DFT results

Ge<sub>5</sub>Si (P-3m1, #164), -2% biaxial strain in the (0001) plane by PET-OMAD-S (machine-learned potential) => lowest zone-center optical phonon frequency (negative if imaginary) 38.23 cm⁻¹
Nb<sub>3</sub>ZrC<sub>2</sub>N<sub>2</sub> (Pm, #6) by DFT (PBEsol) => formation energy from the elements -0.8 eV/atom